Within GGA-PBE, Nb3InN4 in Pm-3m (remark: doubtful: it includes the strain energy of another functional's geometry) is found to have a ΔH_mix relative to InN (Fm-3m) and NbN (Fm-3m) of 229.2 meV/atom.